Calculated properties

first transition state in the aqueous cleavage of the P-O bond of PO(OH)2-OPO(OH)2 (a cluster model of phosphosilicate glass) by HF, 3 further explicit waters, etchant at 1 mol/L, associative path; at this point: P-F forms and H transfer; ωB97M-V/SMD//B3LYP-D4; Wiberg bond index (WBI) for the P-O bond to the departing group: 0.63; charge of the central P in Knizia's intrinsic atomic orbital scheme: 2.25 e; net atomic charge of the leaving O from IAO population analysis: -0.94 e; P-F WBO (bond being formed): 0.23
PO(OH)2-OPO(OH)2 dissolved in water, unreacted, with the bond to be attacked shown as a dash; ωB97M-V/SMD//B3LYP-D4; Wiberg bond index (WBI) for the P-O bond to the departing group: 0.70; charge of the central P in Knizia's intrinsic atomic orbital scheme: 2.28 e; net atomic charge of the leaving O from IAO population analysis: -0.93 e; highest occupied MO energy: -11.633 eV; lowest unoccupied MO energy (orbital may be spatially diffuse): 0.634 eV